DFT results

## SnSSe, isolated sheet
LDA results
theoretical minimum vertical band gap: 1.328 eV

## Pb2TiSnO6 (space group I4/m), +1% isotropic strain within the (110) plane
PBEsol results
theoretical minimum vertical band gap: 2.184 eV

## K2TaNbO6 (space group Pmm2)
GW (G0W0@PBE) results
theoretical minimum vertical band gap: 3.185 eV

## TlCu7O4 (space group P2/m)
r2SCAN results
theoretical minimum vertical band gap: 0.804 eV

## SnGe3Te4 (space group C2/m)
PBE results
theoretical minimum vertical band gap: 0.324 eV

## Ga4Al3As7 (space group Cm), +1.2% isotropic strain within the (100) plane
HSE06@PBE results
theoretical minimum vertical band gap: 1.725 eV

## HfZrGeSiO8 (space group I-4), +1.5% [100] uniaxial strain
r2SCAN results
theoretical minimum vertical band gap: 4.684 eV

## Mg2AsCl (space group R3m)
HSE06 results
theoretical minimum vertical band gap: 0.654 eV